[PET-OMat-S (machine-learned potential)] Sc₂Hf₂Co₃ (R-3m): volume = 17.1 Å³ per atom
[hybrid DFT (HSE06)] InPb₂I₅ (Fmmm), neutral V_Pb, supercell of 32 atoms: computed largest energy gap near the Fermi level = 2.171 eV, computed E_gap (HOMO-LUMO) = 0.000 eV
[hybrid DFT (HSE06)] K₂Zn₃O₄ (C2/c), neutral V_Zn (site 1 of 2), supercell of 36 atoms: computed largest energy gap near the Fermi level = 2.700 eV, computed E_gap (HOMO-LUMO) = 0.215 eV, net magnetic moment of the simulation cell (spin only) = 2 μ_B, largest on-site spin moment = 0.428 μ_B
[hybrid DFT (HSE06)] TiSi₂C₃ (P3m1), Zr_Ti, 1/9 substitution: computed largest energy gap near the Fermi level = 1.796 eV, computed E_gap (HOMO-LUMO) = 1.796 eV